Simulation summary

crystal & symmetry & case & functional & remark & result \\
\hline
CoPS & P213 & - & LDA+U & - & static dielectric constant 22 \\
MnCo4Tl2In & Pmmm & - & DFT-r2SCAN & - & net magnetization 1.2 Bohr magnetons per atom \\
Rb4HClBr2 & P2/m & - & DFT-PBEsol & - & isotropic shear modulus μ (Hill approximation) 7.32 GPa; Young's modulus (Voigt–Reuss–Hill average) 18.63 GPa; isotropic Poisson ratio (VRH) 0.272; longitudinal sound velocity v_l (polycrystalline) 2.737 km/s; polycrystalline transverse sound velocity 1.531 km/s \\
SnZrCl6 & R-3 & -0.8% uniaxial strain along [0001] & SOGGA & without LO-TO splitting & ω_max(Γ) 323 cm-1 \\
BeCd2ZnS4 & R3m & - & DFT-HSE06 & - & computed band-gap energy 2.6 eV \\
CsNa2BN2 & I4/mmm & - & PET-MAD-S 1.6 (machine-learned potential) & - & isotropic shear modulus μ (Hill approximation) 24.58 GPa; Young's modulus (Voigt–Reuss–Hill average) 61.96 GPa; elastic tensor component C11 72.29 GPa; elastic tensor component C12 29.21 GPa; elastic tensor component C13 27.79 GPa; elastic tensor component C33 73.36 GPa \\
Pb2Fe2OS2F2 & I4/mmm & - & PET-OMat-S (machine-learned potential) & without LO-TO splitting & ω_max(Γ) 519 cm-1 \\
WMoIrCo & Pmmm & -1.2% biaxial strain in the (001) plane & PET-OMat-S (machine-learned potential) & - & V/N 14 Å3/atom \\
ordered Sc0.75Al0.25N & R-3m & - & DFT-PBEsol & without LO-TO splitting & ω_max(Γ) 697 cm-1 \\
Sc2Hf2O7 & C2/m & - & DFT-PBEsol & - & static dielectric constant 15 \\
La3Y3InGa2Ge3 & C2 & - & DFT-r2SCAN & - & ΔE_f -0.8 eV atom⁻¹ \\
Ti2Rh2CoNi3 & Fmmm & - & DFT-PBEsol & - & net magnetization 0.2 Bohr magnetons per atom \\
SrPt2As2 & I4/mmm & - & DFT-PBEsol & - & min. optical phonon freq. at Γ (imag. as negative) 81.50 cm-1; basal-plane resistivity due to electron-phonon scattering at 300 K 21.09 uOhm cm; ρ_ph(300 K) along c 42.75 uOhm cm; electron-phonon coupling constant λ 0.518; electron mean free path (EMFP) at 300 K 6.745 nm \\
SrCaAuSb & F-43m & on the lattice of SrCaAuBi & DFT (LDA) & - & computed lowest direct band-gap energy E_dir 0.469 eV \\
1T-VTe2 & - & +6.75% shear strain between [1-100] and [11-20] & HSE12s & - & largest on-site spin moment 1.985 Bohr magnetons \\
Zr2Ir & I4/mcm & - & rev-vdW-DF2 & - & V/N 20 Å3/atom \\
ordered CaCu2Se1.5S0.5 & Cm & - & r²SCAN+rVV10 & - & electron effective mass m* 0.17 m0 \\
Ti2PdNiZn2In2 & P-4m2 & - & HISS & - & N(E) within ~0.2 eV of E_F 0.324 states/eV per atom \\
Sr2AgMg & P4/mmm & on the lattice of Sr2AgZn & DFT-PBEsol & doubtful & average v_F 4.271 10⁵ m/s \\
ordered Cd0.75Zn0.25Se0.75Te0.25 & Cm & -0.75% uniaxial strain along [100] & DFT-PBEsol & - & elastic strain energy 0.237 meV atom⁻¹; tension-positive uniaxial stress -0.360 GPa \\
Ba2AuAs & R3m & - & PET-OMAD-S (machine-learned potential) & - & ΔE_f -0.8 eV atom⁻¹ \\
Nb3Au & Pm-3n & +1% biaxial strain in the (110) plane & HISS & without LO-TO splitting & ω_max(Γ) 272 cm-1 \\
ZrPt3Si2 & P6/mmm & - & DFT-HSE06 & - & ΔE_f -0.7 eV atom⁻¹ \\
PbGe5 & P63mc & - & WC & - & N(E) within ~0.4 eV of E_F 0.200 states/eV per atom \\